Sc₂N in R3̄m, rhombohedral
functional: DFT (LDA)
formation energy per atom: -1.6 eV per atom

W₃NbC₄ in Amm2, orthorhombic
functional: DFT-r2SCAN
formation energy per atom: -0.2 eV per atom

Sn₂GeSi₇ in Imm2, orthorhombic
functional: DFT-r2SCAN
formation energy per atom: 0.1 eV per atom

BaZnSi₃ in I4̄m2, tetragonal
functional: PET-MAD-S 1.6 (machine-learned potential)
formation energy per atom: -0.2 eV per atom